DFT results

An Y dopant on a Cd site in zinc blende CdTe (space group No. 216) (ground-state structure at each charge state q) was studied in HSE06 (remark: not checked against measurements), where its trace of the relaxation volume tensor for q = +1, E_F at the VBM equals 19.3 Å3, its relaxation volume for q = +1, E_F at the CBM equals 33.1 Å3, its dΔE_f/dε for (001) in-plane biaxial strain (positive in tension), q = +1, ε_F = 0 at the VBM equals -34 meV/% and its strain derivative of the defect formation energy under uniaxial tension along [110], charge state +1, Fermi level at the VBM equals -17 meV/%.

Within r²SCAN, an additional atom of scandium in Al2Sc intermetallic (space group No. 227) (occupying an Al site after displacing its Al atom) is found to have a relaxation volume in a 192-site supercell of 35.6 Å3 and a minimum interatomic distance between the defect atom and Al of 2.76 angstrom.